First-principles data

We ran r2SCAN meta-GGA on Nb2NiRh2 (C2/m, no. 12) and found that its resistivity times mean free path along worst axis is 11.6 ×10⁻¹⁶ Ω m². When Ge2In3IrSr3 (P-62m, no. 189) is calculated with r2SCAN meta-GGA, the resistivity times mean free path along worst axis is 37.6 ×10⁻¹⁶ Ω m². We ran r2SCAN meta-GGA on AuNb4 (Fmmm, no. 69) and found that its resistivity times mean free path along worst axis is 18.2 ×10⁻¹⁶ Ω m². We ran r2SCAN meta-GGA on AlAu4Ca2Zn3 (P-4m2, no. 115) and found that its resistivity times mean free path along worst axis is 24.7 ×10⁻¹⁶ Ω m². When Ir2MoRh (Ama2, no. 40) is calculated with r2SCAN meta-GGA, the resistivity times mean free path along worst axis is 10.8 ×10⁻¹⁶ Ω m². We ran r2SCAN meta-GGA on Sc2MgFe (P4/mmm) and found that its resistivity times mean free path along worst axis is 22.2 ×10⁻¹⁶ Ω m² and its spin polarisation of current is 60 %. When CCaCuMn (P4/nmm, no. 129) is calculated with r2SCAN meta-GGA, the resistivity times mean free path along worst axis is 41.8 ×10⁻¹⁶ Ω m² and the spin polarisation of current is 6 %. When BaPdIn3 (Cmcm) is calculated with r2SCAN meta-GGA, the resistivity times mean free path along worst axis is 29.7 ×10⁻¹⁶ Ω m². We ran r2SCAN meta-GGA on Co3Ga4 (R-3m, no. 166) and found that its resistivity times mean free path along worst axis is 22.3 ×10⁻¹⁶ Ω m². We ran r2SCAN meta-GGA on BNSn2Ti4 (P-3m1, no. 164) and found that its resistivity times mean free path along worst axis is 41.5 ×10⁻¹⁶ Ω m². We ran r2SCAN meta-GGA on MoNbZr (I4mm, no. 107) and found that its resistivity times mean free path along worst axis is 13.7 ×10⁻¹⁶ Ω m². When AuInP2 (C2/m, no. 12) is calculated with r2SCAN meta-GGA, the resistivity times mean free path along worst axis is 23.8 ×10⁻¹⁶ Ω m². We ran r2SCAN meta-GGA on Cr4AlC2P (P-6m2) and found that its resistivity times mean free path along worst axis is 42.6 ×10⁻¹⁶ Ω m². We ran r2SCAN meta-GGA on Ga3N2Y7 (Cmmm, no. 65) and found that its resistivity times mean free path along worst axis is 45.7 ×10⁻¹⁶ Ω m². When ZrVAl (Imma) is calculated with r2SCAN meta-GGA, the resistivity times mean free path along worst axis is 35.9 ×10⁻¹⁶ Ω m² and the spin polarisation of current is 8 %. We ran r2SCAN meta-GGA on PuMo2Si2C (P4/mmm) and found that its resistivity times mean free path along worst axis is 33.4 ×10⁻¹⁶ Ω m². We ran r2SCAN meta-GGA on AgNiTi4 (P4/mmm, no. 123) and found that its resistivity times mean free path along worst axis is 16.5 ×10⁻¹⁶ Ω m². When Cu2Hf3Rh (Cmmm, no. 65) is calculated with r2SCAN meta-GGA, the resistivity times mean free path along worst axis is 16.4 ×10⁻¹⁶ Ω m². We ran r2SCAN meta-GGA on AgBTi (P-3m1, no. 164) and found that its resistivity times mean free path along worst axis is 40.5 ×10⁻¹⁶ Ω m². When Ba2NbO6Sr (P2_1/c, no. 14) is calculated with r2SCAN meta-GGA, the resistivity times mean free path along worst axis is 163 ×10⁻¹⁶ Ω m² and the spin polarisation of current is -100 %. When Ni2RhZn (I4/mmm, no. 139) is calculated with r2SCAN meta-GGA, the resistivity times mean free path along worst axis is 12.3 ×10⁻¹⁶ Ω m² and the spin polarisation of current is 32 %. We ran r2SCAN meta-GGA on Fe3Mn (P-6m2, no. 187) and found that its resistivity times mean free path along worst axis is 8.45 ×10⁻¹⁶ Ω m² and its spin polarisation of current is 65 %. When La3YIr8 (R3m) is calculated with r2SCAN meta-GGA, the resistivity times mean free path along worst axis is 32.5 ×10⁻¹⁶ Ω m². When La6P5Se (C2/m) is calculated with r²SCAN+rVV10, the resistivity times mean free path along worst axis is 42.1 ×10⁻¹⁶ Ω m².